Simulation summary

Q: What does rev-vdW-DF2 give for the band of the Si-H stretch of SiH bonded to three Si (5 modes per cell) at the reacting site before the step Si-H* + MoO2Cl2 → Si-MoO2Cl* + HCl on Si(110), with one H on each top Si atom (1.3 nm² cell) (remark: not checked against measurements)?
A: The infrared intensity I⊥ (per cell, field perpendicular to the surface plane) is 47 km/mol.

Q: What does CCSD(T)//ωB97X-D3(BJ) give for the gas-phase dissociative electron attachment e⁻ + NEt → C2H5⁻ + N (parent molecule: ethylnitrene) (remark: not checked against measurements)?
A: The 0 K thermochemical threshold energy is 3.22 eV.

Task: estimate the HSE result for oxygen vacancy near the SiO2/Si(111) interface (site in the amorphous SiO2 film, 3.8 Å off interface 2, CN = 2 (Si)) (remark: one site in one model; a metastable level; this method missed its lab check).
Answer: ε(+2/+1) − E_VBM, Si 0.30 eV, trap level depth Ec − Et for the +2/+1 transition, relative to Ec of silicon 0.82 eV, +2/+1 CTL referenced to the VBM of amorphous SiO2 3.90 eV and E_CBM(a-SiO2) − ε(+2/+1) 3.57 eV

Task: estimate the PBE0-D3(BJ)//ωB97X-D3(BJ) result for the gas-phase dissociation AsH2(NCO) → AsH2 + NCO (remark: not checked against measurements).
Answer: bond dissociation energy at 0 K 3.17 eV

Task: estimate the r²SCAN + T-matrix and Boltzmann transport result for substitutional germanium on the zinc site in wurtzite ZnO (q = +2, defect density 1×10²⁰ cm⁻³, without phonon-carrier scattering, orientational average) (remark: this method missed its lab check on dopants that give free carriers).
Answer: lattice thermal conductivity at 300 K with defect scattering from the mass difference only 47.9 W m-1 K-1

Task: estimate the LDA on r²SCAN+rVV10 geometries result for a vacuum-separated HfO2 (111) slab containing 5 cation layers and constructed from the monoclinic structure (space group P21/c) (H2O adsorbed on both faces, 1 per 49 Å² on each) (remark: not checked against measurements; sensitive to the arrangement of H).
Answer: size of the vacuum-level shift from one face to the other 0.00 eV

Task: estimate the transition-state theory on r²SCAN+rVV10 result for the reaction C5H7O2* + H2O → Hacac + OH* at a full inhibitor layer of acetylacetone (enol) (bound by Hacac + OH* → C5H7O2* + H2O; 2.8 per nm²) on wurtzite-type CoO(0001) surface with a bridging OH coverage of 5.7 nm⁻² (model of the native oxide of Co) (supercell area 1.40 nm², p_gas = 10 Pa) (remark: this method missed its lab check on layers' densities and losses; a higher saddle may lie on the way; a lower path may exist; includes a rearrangement of the surface; the saddle may be that of another motion).
Answer: lg(r_net / s⁻¹) per site, competing pathways excluded, T = 150 °C -7.4, lg(r_net / s⁻¹) per site, competing pathways excluded, T = 250 °C -5.0, lg(r_net / s⁻¹) per site, competing pathways excluded, T = 350 °C -3.9 and lg(r_net / s⁻¹) per site, competing pathways excluded, T = 450 °C -3.1

Q: What does r²SCAN+rVV10 give for the reaction Si-CH3 + H2 → Si-H + CH4 of one molecule with one Si-CH3 bond in Si27C18O45H54 supercell representing low-k OSG (SiCOH) with 2 terminal methyls per 3 Si (for a single bond of 1.83 Å chosen as representative, the attacked Si having 3 O and 1 C nearest neighbours and the leaving C having 3 H and 1 Si at 109°, 110° and 113° to the bond, before the molecule is introduced) (remark: the glass is a bond-switching model)?
A: The partial charge of the attacked silicon from Bader analysis is 3.15 e and the Bader charge of the leaving carbon is -0.70 e.

Task: estimate the rev-vdW-DF2 result for the Cl-transfer step from adsorbed Al(CH3)3Cl to the Rh(111) surface, Al(CH3)3Cl* → Al(CH3)3* + Cl* (remark: this method puts whole depositions too far uphill; a pose with a barely broken bond is lower).
Answer: ΔEr (each adsorbed species calculated separately) -1.33 eV

Q: What does rev-vdW-DF2//r²SCAN+rVV10 give for the reaction MoOCl4 → MoOCl3* + Cl* at a full inhibitor layer of acetic acid (bound by AcOH → C2H3O* + O* + ½ H2; 3.9 per nm²) on bare (110) face of molybdenum (in-plane cell area 1.54 nm²) (remark: not checked against measurements; from a constrained structure, not a true saddle)?
A: The transition-state level, with the zero of energy at the separated reactants is -1.60 eV.

Task: estimate the r²SCAN+rVV10 result for the band of the umbrella of CH3 bonded to N (4 modes per cell) at the reacting site before the step O-Hf(C5H5)(NMe2)2* → O-HfH(C5H5)(NMe2)* + MeN=CH2 (earlier: HfCp(NMe2)3 binds at O-H and loses NMe2 as HNMe2) on α-cristobalite SiO2(101) surface with 4.9 single silanol groups per nm² (1.6 nm² per periodic cell) (remark: such values missed their lab check in r2SCAN+rVV10).
Answer: intensity-weighted mean harmonic frequency 1444 1/cm and harmonic wavenumber after deuteration (H → D) 1079 1/cm

Q: What does r²SCAN ΔSCF on r²SCAN+rVV10 geometries give for a surface Ru atom (bonded to O, H and 9 Ru; 1.2 Å below the adsorbate-free surface's top heavy atom; one of 3 alike) beside intact adsorbed SiH(NMe2)3 on Ru(0001) surface with a 1/4 ML p(2×2) oxygen adlayer in hcp hollow sites (θ = 0.99 nm⁻²) (remark: its lab check passed, but had no case like this; at best metastable, as a reacted form is lower)?
A: The BE(Ru 3d5/2) relative to the Fermi edge with single-line experimental calibration is 279.94 eV, the Ru 3d5/2 core-level shift with respect to the substrate line is -0.05 eV, the initial-state term of ΔEB(Ru 3d5/2) relative to the substrate line is 0.05 eV and the relaxation contribution to the Ru 3d5/2 chemical shift with respect to the substrate peak is -0.10 eV.

Q: What does LAK on r²SCAN geometries give for an O atom (bonded to 1 In, 2 Ga and 1 Zn; 3.04 Å from the defect) at an O vacancy (charge 0; the missing O was bonded to 1 In, 1 Ga and 1 Zn; nearest metals Ga at 1.5 Å, Zn at 1.7 Å, In at 2.4 Å, Zn at 3.2 Å and In at 3.7 Å) in amorphous In-Ga-Zn oxide (In:Ga:Zn = 5:1:6) (remark: such values missed their lab check; a learned potential made the glass)?
A: The ¹⁷O C_Q is -2.43 MHz.

Q: What does r²SCAN+rVV10//rev-vdW-DF2 give for HBr adsorbed on the Si-terminated C54-TiSi2(111) surface precovered with 18.4 Si atoms/nm² (slab cell with a surface area of 1.36 nm²) (remark: the same calculation in rev-vdW-DF2 missed its lab check on clean surfaces; the surface itself rearranges; the layer rearranges into a lower form than its reference; an adsorbed state may be short-lived; the layer is metastable)?
A: The adsorption energy, with more negative values meaning stronger binding is -0.89 eV and the adsorption energy penalty vs. the clean surface (positive = weaker binding) is -0.64 eV.

Task: estimate the ωB97M(2) with measured sublimation enthalpies and rev-vdW-DF2's formation energy of the solid result for the reaction Nb(CH3O)5(g) + 8 SiH2I2(g) → NbSi2(s) + 5 SiI3OCH3(g) + SiH3I(g) + 13/2 H2(g) (remark: the same calculation in ωB97M-V missed its lab check).
Answer: reaction enthalpy at 298 K -4.23 eV

Task: estimate the CCSD(T)//ωB97X-D3(BJ) result for the gas-phase dissociative ionization e⁻ + AsEt → As⁺ + C2H5 + 2 e⁻ (remark: not checked against measurements; an atom's spin-orbit lowering may be too small).
Answer: 0 K thermochemical threshold energy 11.94 eV

Q: What does HSE give for tetragonal Hf0.5Zr0.5O2 in P42/nmc with Al at 6.25% and Ge at 3.12% of the cation sites and O vacancies at 1.56% of the O sites for charge neutrality (cell and ions relaxed to zero stress, single Zr15Hf14Al2GeO63 SQS cell) (remark: not checked against measurements; the tetragonal cell is distorted, and is tetragonal only on average)?
A: The computed band-gap energy (counting any defect levels) is 5.68 eV.

Task: estimate the ωB97M-V//ωB97X-D3(BJ) result for the unimolecular decomposition of RhH(PF3)(g) to Rh(PF3)(g) and H(g) (remark: not checked against measurements).
Answer: bond dissociation energy at 0 K 2.63 eV

Q: What does harmonic transition-state theory on optB88-vdW//rev-vdW-DF2 give for the reaction chain-C6* → 2 CCC* on Al-terminated θ-CuAl2(001) (chain-C6: a chain of bare carbon atoms) (remark: the same calculation in rev-vdW-DF2 missed its lab check on barriers; a much lower path may exist)?
A: The lg(k_fwd/s⁻¹) at 200 °C is -3.9, the lg(k_fwd/s⁻¹) at 300 °C is -1.1 and the lg(k_fwd/s⁻¹) at 400 °C is 0.9.

Q: What does HSE06 on r²SCAN geometries give for an O atom (bonded to 2 In, 1 Ga and 1 Zn; to 2 In and 1 Zn without the defect; 2.49 Å from the defect) at interstitial H (charge -1; as H on metal; nearest metals In at 1.8 Å, In at 2.1 Å, Zn at 2.5 Å, Ga at 2.5 Å and Zn at 3.2 Å) in amorphous In-Ga-Zn oxide (In:Ga:Zn = 4:2:3) (remark: such values missed their lab check; a learned potential made the glass; usually not the lowest form at this charge)?
A: The ¹⁷O C_Q is -2.02 MHz.

Task: estimate the dielectric-dependent range-separated hybrid r²SCAN result for Ag on Mo's site in free-standing monolayer 2H-MoS2 (remark: such values missed their lab check).
Answer: charge-state transition level (+1/0) referenced to the VBM 0.78 eV, charge-state transition level (+1/0) under the CBM 1.97 eV, (+1/0) charge transition level relative to the vacuum level -5.88 eV, charge-state transition level (0/−1) referenced to the VBM 1.74 eV, charge-state transition level (0/−1) under the CBM 1.01 eV and (0/-1) charge transition level relative to the vacuum level -4.92 eV

Task: estimate the ωB97X-D3(BJ) result for gaseous Sn(OMe)3 (name: trimethoxotin).
Answer: Hirshfeld charge on Sn 0.62 e, partial charge on each coordinated methoxy group in the Hirshfeld scheme -0.21 e, spin population (Hirshfeld) of the tin atom 0.56 and ρ_spin(Hirshfeld) per OMe ligand 0.15

Task: estimate the GGA-PBEsol result for ScRu2 (space group P63/mmc) (remark: not checked against measurements).
Answer: electron-phonon mass enhancement parameter λ 0.855, transport electron-phonon coupling constant λtr along a 0.825, transport electron-phonon coupling constant λtr along c 0.844 and logarithmically averaged phonon energy ħω_log 15.6 meV

Q: What does r²SCAN+rVV10 give for the band of the antisymmetric deformation of CH3 bonded to Si (6 modes per cell) at the reacting site after the step N-H* + SiMe3(NMe2) → N-SiMe3* + HNMe2 on AlN(10-10), with one NH2 on each top Al and one H on each top N (0.9 nm² cell) (remark: not checked against measurements; the product may have lower forms)?
A: The infrared intensity I⊥ (per cell, field perpendicular to the surface plane) is 11 km/mol.